r²SCAN predicts that an O atom (bonded to 3 In; 2.93 Å from the defect) at an O vacancy holding one H (charge +1; as H on metal; the missing O was bonded to 3 In; nearest metals In at 2.1 Å, In at 2.2 Å, In at 2.3 Å, In at 3.1 Å and In at 3.2 Å) in a-In2O3 (remark: not checked against measurements; a learned potential made the glass; without the cell's charged background, about 0.2 eV higher per unit of positive charge; with the core hole its sign may differ) has an O 1s binding energy shift without final-state effects, relative to the O average in the defect-free film of -0.29 eV and an O 1s binding energy shift without final-state effects, relative to the same atom in the absence of the defect of 0.12 eV.
r²SCAN predicts that an O atom (bonded to 1 In, 1 Ga and 2 Zn; 3.45 Å from the defect) at an O vacancy with one H 4.2 Å away (charge -1; as H on metal; the missing O was bonded to 2 In and 2 Ga; the metals nearest to the vacant site are In at 1.6 Å, Zn at 1.8 Å, Ga at 1.9 Å, Ga at 3.1 Å and Ga at 3.6 Å) in a-InGaZnO (In:Ga:Zn = 2:3:1) (remark: not checked against measurements; a learned potential made the glass; it may ionize in a larger cell; metals trap two of the electrons, and in HSE06 such forms are almost never as stable as charge +1; without the cell's charged background, about 0.2 eV higher per unit of positive charge; with the core hole its sign may differ) has an O 1s binding energy shift without final-state effects, relative to the O average in the defect-free film of 0.29 eV and an O 1s binding energy shift without final-state effects, relative to the same atom in the absence of the defect of -0.01 eV.
r²SCAN gives an O atom (bonded to 2 In and 1 Ga; 1.71 Å from the defect) at interstitial H (charge +1; as a hydroxyl; nearest metals In at 2.4 Å, In at 2.6 Å, Ga at 3.0 Å, In at 3.1 Å and In at 3.3 Å) in a-InGaZnO (In:Ga:Zn = 3:2:1) (remark: not checked against measurements; a learned potential made the glass; without the cell's charged background, about 0.2 eV higher per unit of positive charge; with the core hole its sign may differ) an O 1s binding energy shift without final-state effects, relative to the O average in the defect-free film of -0.44 eV and an O 1s binding energy shift without final-state effects, relative to the same atom in the absence of the defect of 0.20 eV.
r²SCAN predicts that an O atom (bonded to 3 In and 1 Zn; 3.35 Å from the defect) at an O vacancy (charge 0; the missing O was bonded to 3 In; nearest metals In at 1.7 Å, In at 2.1 Å, In at 3.4 Å, In at 3.6 Å and In at 3.8 Å) in amorphous In-Zn mixed oxide with a molar In-to-Zn ratio of 2:1 (remark: not checked against measurements; a learned potential made the glass; it may ionize in a larger cell; with the core hole its sign may differ) has an O 1s binding energy shift without final-state effects, relative to the O average in the defect-free film of 0.35 eV and an O 1s binding energy shift without final-state effects, relative to the same atom in the absence of the defect of -0.05 eV.
r²SCAN predicts that an O atom (bonded to 3 Ga; to 4 Ga without the defect; 2.87 Å from the defect) at an O vacancy holding one H (charge +1; as H on metal; the missing O was bonded to 3 Ga and 1 Zn; nearest metals Ga at 1.7 Å, Ga at 2.1 Å, Ga at 2.3 Å, Zn at 2.8 Å and Ga at 3.5 Å) in amorphous Ga-Zn mixed oxide with a molar Ga-to-Zn ratio of 5:1 (remark: not checked against measurements; a learned potential made the glass; without the cell's charged background, about 0.2 eV higher per unit of positive charge; with the core hole its sign may differ) has an O 1s binding energy shift without final-state effects, relative to the O average in the defect-free film of -0.18 eV and an O 1s binding energy shift without final-state effects, relative to the same atom in the absence of the defect of 0.04 eV.
r²SCAN predicts that an O atom (neighbours Zn at 1.94 Å (which has 4 O), Zn at 1.96 Å (4 O), Zn at 1.97 Å (4 O), In at 2.36 Å (6 O)) in a-InGaZnO (In:Ga:Zn = 1:3:6) (defect-free quenched configuration #8) (remark: not checked against measurements; a learned potential made the glass) has an O 1s binding energy shift without final-state effects, relative to the O average in the defect-free film of -0.29 eV.
r²SCAN gives an O vacancy (charge +2) in amorphous InGaZnO4 (remark: not checked against measurements; a learned potential made the glass; without the cell's charged background, about 0.2 eV higher per unit of positive charge; with the core hole its sign may differ; some sites include a lasting rearrangement of the glass) an O 1s core-level shift ΔEB in the initial-state approximation, averaged over all O within 4 Å of the defect and referenced to those atoms without the defect (mean value for 71 sites) of 0.19 eV, an initial-state O 1s binding energy shift (averaged over O atoms within 4 Å of the defect, relative to the same atoms in the defect-free structure, minimum of 71 sites) of -0.18 eV and a highest of 71 per-site averages of the initial-state O 1s XPS binding energy shift for oxygen within 4 Å of the defect, with respect to the same atoms in its absence of 0.44 eV.
r²SCAN gives an O atom (bonded to 1 In and 2 Ga; 3.16 Å from the defect) at an O vacancy (charge +2; the missing O was bonded to 1 Ga and 2 Zn; nearest metals Ga at 2.2 Å, Zn at 2.4 Å, Zn at 2.6 Å, Ga at 3.2 Å and Ga at 3.5 Å) in a-InGaZnO (In:Ga:Zn = 1:4:1) (remark: not checked against measurements; a learned potential made the glass; includes a lasting rearrangement of the glass; without the cell's charged background, about 0.2 eV higher per unit of positive charge; with the core hole its sign may differ) an O 1s binding energy shift without final-state effects, relative to the O average in the defect-free film of -0.02 eV and an O 1s binding energy shift without final-state effects, relative to the same atom in the absence of the defect of 0.29 eV.
r²SCAN gives an O atom (bonded to 3 In and 1 Zn; 3.09 Å from the defect) at an O vacancy (charge 0; the missing O was bonded to 4 In; nearest metals In at 1.9 Å, In at 2.3 Å, In at 2.5 Å, In at 2.7 Å and Zn at 3.1 Å) in amorphous In-Zn mixed oxide with a molar In-to-Zn ratio of 5:1 (remark: not checked against measurements; a learned potential made the glass; it may ionize in a larger cell; with the core hole its sign may differ) an O 1s binding energy shift without final-state effects, relative to the O average in the defect-free film of 0.18 eV and an O 1s binding energy shift without final-state effects, relative to the same atom in the absence of the defect of 0.14 eV.
r²SCAN predicts that an O atom (bonded to 4 Zn; 3.18 Å from the defect) at an O vacancy holding one H (charge +1; as H on metal; the missing O was bonded to 1 Ga and 2 Zn; nearest metals Ga at 1.8 Å, Zn at 1.9 Å, Zn at 2.6 Å, Zn at 3.4 Å and Ga at 3.4 Å) in amorphous Ga-Zn mixed oxide with a molar Ga-to-Zn ratio of 1:2 (remark: not checked against measurements; a learned potential made the glass; without the cell's charged background, about 0.2 eV higher per unit of positive charge; with the core hole its sign may differ) has an O 1s binding energy shift without final-state effects, relative to the O average in the defect-free film of -0.23 eV and an O 1s binding energy shift without final-state effects, relative to the same atom in the absence of the defect of 0.20 eV.
r²SCAN predicts that an O atom (bonded to 3 Ga; 2.96 Å from the defect) at an O vacancy (charge 0; the missing O was bonded to 3 Ga; nearest metals Ga at 1.6 Å, Ga at 1.8 Å, Ga at 2.1 Å, Ga at 3.1 Å and Ga at 3.3 Å) in a-Ga2O3 (remark: not checked against measurements; a learned potential made the glass; with the core hole its sign may differ) has an O 1s binding energy shift without final-state effects, relative to the O average in the defect-free film of -0.33 eV and an O 1s binding energy shift without final-state effects, relative to the same atom in the absence of the defect of -0.08 eV.
r²SCAN predicts that an O atom (bonded to 3 In, 1 Ga and 1 Zn; to 2 In, 1 Ga and 1 Zn without the defect; 2.77 Å from the defect) at an O vacancy with one H 4.4 Å away (charge -1; as H on metal; the missing O was bonded to 3 In; the metals nearest to the vacant site are In at 1.5 Å, In at 2.2 Å, Ga at 2.5 Å, In at 2.7 Å and In at 3.5 Å) in a-InGaZnO (In:Ga:Zn = 3:1:2) (remark: not checked against measurements; a learned potential made the glass; it may ionize in a larger cell; metals trap two of the electrons, and in HSE06 such forms are almost never as stable as charge +1; includes a lasting rearrangement of the glass; without the cell's charged background, about 0.2 eV higher per unit of positive charge; with the core hole its sign may differ) has an O 1s binding energy shift without final-state effects, relative to the O average in the defect-free film of 0.38 eV and an O 1s binding energy shift without final-state effects, relative to the same atom in the absence of the defect of 0.34 eV.